{"formula": "bcc molybdenum", "case": "substitutional indium", "xc": "GGA-PBEsol", "remark": "this method missed its lab check", "defect relaxation volume [Å³]": 3.7, "biaxial strain coefficient of the formation energy, (110) plane, tensile strain positive [meV/%]": -71, "formation energy change per unit tensile strain under [100] uniaxial stress [meV/%]": -31}
{"formula": "non-polar orthorhombic (Pbcn) HfO2 with In on 3.12% of the cation sites and Nb on 3.12% of the cation sites", "case": "stress-free, one quasi-random Hf30InNbO64 cell", "xc": "DFT-LDA", "remark": "not checked against measurements", "smallest pseudocubic lattice constant [Å]": 4.878, "median of the three pseudocubic lattice parameters [Å]": 5.147, "largest pseudocubic lattice parameter [Å]": 5.649}
{"formula": "amorphous InGaZnO4", "case": "O atom (neighbours Ga at 1.89 Å (which has 4 O), Ga at 1.90 Å (5 O), In at 2.08 Å (6 O)), defect-free, quenched sample 2, 1 eV broadening, energy scale calibrated to ZnO's measured peak", "xc": "r2SCAN with half a core hole", "remark": "such values missed their lab check; a learned potential made the glass", "oxygen K-edge XAS onset (0.25 Mb cross-section threshold) [eV]": 532.37, "spectral centroid Ec of the oxygen K-edge absorption in the range 528 to 548 eV [eV]": 539.19, "O K-edge NEXAFS peak position (1st of 2) [eV]": 534.4, "absorption peak position E_peak at the O K edge (peak 2 of 2) [eV]": 540.3}
{"formula": "the reactant complex of the gas-phase ligand exchange MoO2F2 + Al(C2H5)3 → MoO2(C2H5)F + Al(C2H5)2F", "case": "singlet", "xc": "r2SCAN-D4//ωB97X-D3(BJ)", "remark": "not checked against measurements", "enthalpy relative to the separated reactants at 298 K [kJ/mol]": -65.1}
{"formula": "wurtzite AlN doped with 16.7% Sc on the cation sites, with the dopants aligned in continuous columns along the c axis", "case": "stress-free, Al40Sc8N48 cell, single domain", "xc": "r2SCAN+rVV10", "C11 [GPa]": 354, "C12 [GPa]": 151, "C13 [GPa]": 122, "C33 [GPa]": 299, "C44 [GPa]": 112}
{"formula": "freestanding (001)-oriented HfO2 thin film 12 cation layers thick, cut from the ferroelectric orthorhombic Pca2_1 phase", "case": "polar axis c, 1×2 cell, with 1 × (O²⁻ added on the positive face and O²⁻ taken off on the negative face) per 52 Å² cell", "xc": "r2SCAN+rVV10", "remark": "not checked against measurements", "cation Bader charge averaged over cation layer 1 (layer 1 at the positive polar face) [e]": 2.57, "cation Bader charge averaged over cation layer 2 (layer 1 at the positive polar face) [e]": 2.65, "cation Bader charge averaged over cation layer 3 (layer 1 at the positive polar face) [e]": 2.66, "cation Bader charge averaged over cation layer 4 (layer 1 at the positive polar face) [e]": 2.66, "cation Bader charge averaged over cation layer 5 (layer 1 at the positive polar face) [e]": 2.66, "cation Bader charge averaged over cation layer 6 (layer 1 at the positive polar face) [e]": 2.66}
{"formula": "zinc-blende ZnSe", "sg": "No. 216", "case": "interstitial oxygen, in the growth that favours it most, with chemical potentials relative to the elements of -1.58 eV for O", "xc": "r2SCAN with HSE06 band edges", "remark": "a lower state may be missing; not checked against measurements", "defect formation energy ΔHD,q (q = 0, EF = EV) [eV]": 1.86, "defect formation energy ΔHD,q (q = -2, EF = EV) [eV]": 4.98, "formation energy with the Fermi level at midgap [eV]": 1.86}
{"formula": "amorphous In-Zn oxide (In:Zn = 1:3)", "case": "Zn atom (bonded to 5 O; 3.37 Å from the defect) at an O vacancy (charge 0; the missing O was bonded to 1 In and 3 Zn; nearest metals In at 1.7 Å, Zn at 1.8 Å, Zn at 1.9 Å, Zn at 2.3 Å and Zn at 3.4 Å)", "xc": "r²SCAN", "remark": "such values missed their lab check; a learned potential made the glass", "⁶⁷Zn quadrupolar coupling constant C_Q [MHz]": -13.3, "asymmetry parameter η of the electric field gradient tensor": 0.41}
{"formula": "β-trisilicon tetranitride", "case": "carbon replacing silicon neighboring phosphorus replacing silicon, charge 0, C1 symmetry, local vibrational mode: the 2nd highest of 4, mostly of atoms other than the defect's P and C, in a phonon gap", "xc": "r²SCAN", "remark": "its lab check passed, but had no case like this", "harmonic vibrational wavenumber [1/cm]": 828}
{"formula": "SiHOH/RuSi(110) (CsCl-type, Ru/Si-terminated)", "xc": "RPBE//rev-vdW-DF2", "remark": "the same calculation in rev-vdW-DF2 missed its lab check", "formation energy w.r.t. H2O(g) + SiH4(g) + H2(g) [eV]": -1.06}
{"formula": "the reaction C2H5* → C2H4* + H* on Al-terminated θ-CuAl2(001)", "xc": "harmonic transition-state theory on RPBE//rev-vdW-DF2", "log10(k1/s⁻¹), forward step, T = 200 °C": -0.2, "log10(k1/s⁻¹), forward step, T = 300 °C": 2.1, "log10(k1/s⁻¹), forward step, T = 400 °C": 3.7, "log₁₀(k_−1/s⁻¹), reverse step, per site with θ = 1 for each reacting adsorbate, T = 300 °C": 4.9}
{"formula": "amorphous indium gallium zinc oxide with an atomic ratio of In:Ga:Zn = 1:2:1", "case": "O atom (neighbours Ga at 1.89 Å (which has 4 O), Zn at 1.97 Å (4 O), Zn at 2.06 Å (4 O), In at 2.15 Å (5 O)), defect-free, quenched sample 2, 1 eV broadening, energy scale calibrated to ZnO's measured peak", "xc": "r2SCAN with a full core hole", "remark": "not checked against measurements; a learned potential made the glass", "σ_peak (O K-edge absorption, 1st of 2 peaks) [Mb]": 1.09, "σ_peak (O K-edge, 2nd of 2 peaks) [Mb]": 1.05}
{"formula": "hafnium zirconate (HfZrO4)", "sg": "No. 7", "case": "gallium replacing hafnium neighboring silicon replacing hafnium, polar orthorhombic phase, Hf and Zr in alternate (001) planes, charge -1", "xc": "r²SCAN", "remark": "such values missed their lab check, which had only other elements", "initial-state Zr 3d core-level shift ΔEB with respect to the perfect crystal for the atom at 3.0 Å from the defect centre [eV]": -0.02, "initial-state Hf 4f core-level shift ΔEB with respect to the perfect crystal for the atom at 5.9 Å from the defect centre [eV]": -0.45}
{"formula": "polar orthorhombic (Pca21) HfO2 with N on 9.38% of the anion sites and compensating vacancies on 4.69% of the O sites", "case": "stress-free, Hf32O55N6 cell, single domain, axis 1 the long one and 3 along the polarization as counted from fluorite", "xc": "DFT-LDA", "remark": "not checked against measurements", "C44 [GPa]": 76, "C55 [GPa]": 76, "C66 [GPa]": 106}
{"formula": "CH3C(O)CHC(CH2)O loss from surface-bound Co(CH3C(O)CHC(CH2)O), with both fragments remaining adsorbed, on Co/Si-terminated CoSi(100)", "xc": "rev-vdW-DF2", "remark": "DFT didn't follow the whole path", "d(Co–O) at the transition state for the bond being cleaved [Å]": 2.04, "imaginary frequency of the transition state (magnitude, rigid slab) [1/cm]": 99, "net QTAIM charge on the adsorbate in the transition state [e]": -0.92, "ΔE_ZPE‡ for the forward reaction [eV]": -0.05}
{"formula": "the aqueous cleavage of the Si-Ge bond of Si(GeH3)(OH)2-GeH3 (a cluster model of SiGe) by HF with acetic acid", "case": "3 further explicit waters, etchant at 1 mol/L, its parts already together, associative path", "xc": "ωB97M-V/SMD//B3LYP-D4", "remark": "this method missed its lab check", "electronic energy ΔE of the product complex referenced to the free reactants [kJ/mol]": -151.6}
{"formula": "initially unpassivated silver (100) surface with bromine adsorbed to an areal density of 6.0 atoms/nm²", "case": "1.33 nm² cell", "xc": "r2SCAN+rVV10", "remark": "from a provisional projection", "⟨ICOHP⟩ of intact Ag–Ag back bonds, before modification, surface Ag sites taking up 2 added Br [eV]": -0.65, "mean ICOHP per intact Ag–Ag back bond in the modified surface, surface Ag carrying 2 added Br [eV]": -0.59}
{"formula": "the first transition state in the aqueous cleavage of the Si-N bond of Si(OH)2-NH in the ring Si(OH)2NH(SiH2NH) (a cluster model of silicon nitride) by water (helped by H3PO4)", "case": "3 further explicit waters, etchant at 1 mol/L, associative path; at this point: Si-O forms", "xc": "B3LYP-D4/C-PCM", "Si–N distance to the leaving group [Å]": 1.713, "magnitude of the imaginary frequency ν‡ [1/cm]": 81, "internuclear distance of the nascent Si–O bond [Å]": 3.029, "angle θ between the incipient bond and the bond to the leaving group (LG) [deg]": 84}
{"formula": "AlN(0001), with NH2 on three in four of the top Al atoms and NH3 on the rest", "case": "etch step *Al + *NH2 + HI(g) → *Al-I + NH3(g) (HI turning NH2 into NH3), 1.00 nm² cell", "xc": "r2SCAN+rVV10", "remark": "other bonds change too; the polar slab has an unscreened field", "final-state length of the newly formed Al–I bond [Å]": 2.70}
{"formula": "SiH2Cl* dissociation to SiH2* + Cl* at the (211) surface of rhodium", "xc": "RPBE//rev-vdW-DF2", "remark": "not checked against measurements; a bond is so stretched that an adsorbate may be little more than its pieces", "reaction energy at infinite separation of the adsorbed species [eV]": -0.50}
{"formula": "polar orthorhombic ZrO2 (space group 29) with cation-site Al at 6.25% and compensating O vacancies on 1.56% of the O sublattice", "case": "clamped to the polar phase's (111) plane at +2% biaxial strain, in its own lowest orientation, one quasi-random Zr30Al2O63 cell", "xc": "r2SCAN+rVV10", "remark": "the best-oriented polar phase is strongly distorted", "Q_Bader(Al), mean [e]": 2.59, "Q_Bader(Zr), mean [e]": 2.69, "Q_Bader(O), mean [e]": -1.36}
{"formula": "splitting of MoO(g) into atomic molybdenum and atomic oxygen", "xc": "PBE0-D3(BJ)//ωB97X-D3(BJ)", "remark": "not checked against measurements", "energy required to break the bond at T = 0 K [eV]": 5.04}
{"formula": "iridium(IV) oxide (IrO2)", "sg": "No. 136", "case": "fluorine interstitial migration, in the fastest direction, along [001], under 1 bar each of HF and H2, as if the solution stayed dilute and no compound formed", "xc": "RPBE + harmonic transition-state theory on rescaled r2SCAN geometries and vibrations", "remark": "not checked against measurements", "common logarithm of the permeability coefficient in atoms per metre per second at 100 °C": -53.6, "common logarithm of the permeability coefficient in atoms per metre per second at 400 °C": -21.7, "common logarithm of the permeability coefficient in atoms per metre per second at 800 °C": -6.8}
{"formula": "gaseous ZrCl2(OEt)", "case": "name: dichloro(ethoxo)zirconium", "xc": "ωB97M-V//ωB97X-D3(BJ)", "remark": "not checked against measurements", "first vertical ionization energy [eV]": 7.31, "adiabatic ionisation potential (AIP) [eV]": 7.08, "EA_v [eV]": 0.84, "EA (adiabatic) [eV]": 0.94, "vertical electron detachment energy of the anion [eV]": 0.99}
{"formula": "oxidation of the Si-Si bond in the silicon cluster model Si(SiH3)2(OH)-SiH3 by aqueous H2O2/HCl", "case": "3 further explicit waters, etchant at 1 mol/L, its parts already together, multistep oxidation", "xc": "ωB97M-V/C-PCM//B3LYP-D4", "remark": "this method missed its lab check; the change with temperature is unreliable", "log10 of the Eyring rate constant per bond (s⁻¹) at 80 °C and 1 M preassociated etchant": -7.8}
{"formula": "gas-phase reaction GeHI2⁻ → GeI2⁻ + H", "xc": "ωB97M-V//ωB97X-D3(BJ)", "remark": "not checked against measurements", "0 K dissociation energy [eV]": 2.84}
{"formula": "the reaction SiBrI* → SiI* + Br* on Si-terminated Mo3Si(110)", "xc": "rev-vdW-DF2", "remark": "this method missed its lab check", "Ea from the adsorbed reactant [eV]": 0.34}
{"formula": "clean TiC(100) surface with an adsorbed Au_5 cluster", "case": "lowest heaped or upright form", "xc": "r2SCAN+rVV10", "minimum intra-cluster Au-Au bond length [Å]": 2.62, "nearest-neighbor distance to a surface C atom [Å]": 2.07, "cluster charge by Bader (QTAIM) partitioning [e]": -0.56, "net Hirshfeld spin moment of the cluster [μ_B]": 0.0, "metal–support adhesion energy of the whole cluster, with the free cluster held in its adsorbed shape (positive if bound) [eV]": 6.77}
{"formula": "Bi substitutional at the W site of freestanding single-layer 2H-WSe2", "xc": "r2SCAN+rVV10", "remark": "such values missed their lab check", "ε(0/1+) − Ev [eV]": 0.02, "Ec − ε(0/1+) [eV]": 1.68, "ε(+1/0) − E_vac [eV]": -5.33, "ε(1-/0) − Ev [eV]": 0.87, "Ec − ε(1-/0) [eV]": 0.83, "ε(0/-1) − E_vac [eV]": -4.47}
{"formula": "Si(100)-(2×1), with one H on each dimer atom", "case": "reaction hexyne → C6H10* (in which the surface's Si-Si bond parts; hexyne = 3-hexyne), 1.18 nm² cell", "xc": "HSE06-D3(BJ)//r2SCAN+rVV10", "remark": "not checked against measurements", "E(adsorbed products) − E(separated reactants) [eV]": -1.97}
{"formula": "isolated neutral He–Be diatomic system", "case": "lowest electronic state found, spin-unrestricted", "xc": "scalar-relativistic LDA", "remark": "unlike r2SCAN's", "number of unpaired electrons (nα − nβ) at r = 0.125 Å": 0.00, "number of unpaired electrons (nα − nβ) at r = 0.6 Å": 0.00, "number of unpaired electrons (nα − nβ) at r = 0.7 Å": 0.00, "number of unpaired electrons (nα − nβ) at r = 0.8 Å": 0.00, "number of unpaired electrons (nα − nβ) at r = 0.9 Å": 0.00}
{"formula": "isolated neutral Si–Pt diatomic system", "case": "lowest electronic state found, relative to the separate atoms", "xc": "scalar-relativistic ωB97M-V", "remark": "not checked against measurements; lacks spin-orbit coupling, which matters here", "V(r = 1.5 Å) [eV]": 6.007, "V(r = 1.6 Å) [eV]": 1.143, "V(r = 1.8 Å) [eV]": -3.653, "V(r = 2 Å) [eV]": -4.976}